First-principles data

Within GGA-PBE, Cd3Pd (#221) is found to have a ν_VRH of 0.369, a longitudinal sound velocity vl (polycrystalline) of 3.433 km s⁻¹, a transverse wave speed cT in a polycrystalline solid of 1.564 km s⁻¹ and a ΘD (elastic) of 195.5 K.